First-principles data

When fluorite-type CoSi2 in Fm-3m is calculated with r2SCAN, the shear elastic modulus is 79.3 GPa and the Young modulus is 210 GPa. When it is measured, the Young's modulus is 160 GPa.